Simulation summary

When orthorhombic Ag3RhF8 [C222] is calculated with r2SCAN meta-GGA, the calculated band gap is 0.0 eV.
When Cu4Sn2S5 [R-3m] is calculated with r2SCAN meta-GGA, the absorption of a small sphere in water (400 to 700 nm) is 10 μm²/μm³ and the absorption of a small sphere in water (700 to 1350 nm) is 9.4 μm²/μm³.
When cubic Na6CoF8 [Fm-3m] is calculated with r2SCAN+U, the other spins edge below the valence band top is 0.74 eV and the other spins edge above the conduction band bottom is 0.53 eV.
We ran r2SCAN+rVV10 on monoclinic SiCH2Cl3 [P21/c] and found that its shear modulus is 5.9 GPa, its Young's modulus is 14.6 GPa, its Poisson ratio is 0.24, its density is 1.88 g/cm³, its hydrostatic bulk modulus is 9.2 GPa and its universal anisotropy index is 1.2.
When monoclinic AgBi2F8 [C2/m] is calculated with HSE06 hybrid DFT, the sizes of the largest moments within atomic spheres (Ag) is 0.62 μB.
We ran r2SCAN meta-GGA on monoclinic Ag3In2Sn2 [C2/m] and found that its mean Bader basin volume (Ag) is 21.1 Å³, its mean Bader basin volume (In) is 23.3 Å³ and its mean Bader basin volume (Sn) is 26.3 Å³.
When tetragonal V5Ru4Pt [P4/mmm] is calculated with r2SCAN meta-GGA, the elastic constant (C11) is 348 GPa, the elastic constant (C12) is 127 GPa, the elastic constant (C13) is 185 GPa, the elastic constant (C33) is 334 GPa, the elastic constant (C44) is 97.1 GPa and the elastic constant (C66) is 90.5 GPa.
We ran r2SCAN+rVV10 on orthorhombic Rb2MgTlSb2 [Ibam] and found that its wavelength (dip in reflectance) is 740 nm and its reflectance (dip in reflectance) is 25 %.